Computed values

| Formula | System | Theory | Remark | Transition level above valence band of In0.5Ga0.5As (+2/+1) [eV] |
|---|---|---|---|---|
| interface-adjacent In vacancy in the Al2O3/In0.5Ga0.5As(001) heterostructure with a cation-terminated In0.5Ga0.5As surface | 3.3 Å into the In0.5Ga0.5As from interface 2, the lower cation-terminated (001) face of In0.5Ga0.5As against Al2O3, at a site bonded to 4 As | TASK | one site in one model; one charge is only metastable; the defect moves or rebonds away from this site; the same calculation in HSE06 missed its lab check | -0.59 |